{"formula": "Te-site-doped 2H-MoTe2 (P63/mmc) with an atomic ratio Sb/(Te + Sb) of 1% (2.6×10²⁰ cm⁻³)", "case": "layered bulk, periodic dopants (q = 0), undoped r2SCAN+rVV10 cell, w/o SOC", "xc": "TASK on r2SCAN+rVV10 geometries", "remark": "not checked against measurements", "number of free holes per dopant": 1}
{"formula": "Ga-site-doped GaP (F-43m) with 3.9×10²⁰ Be atoms per cm³ (1.56% of that sublattice)", "case": "periodically doped with neutral impurities, r2SCAN cell parameters from before doping, excluding SOC", "xc": "TASK on r2SCAN geometries", "remark": "not checked against measurements", "number of free holes per dopant": 1}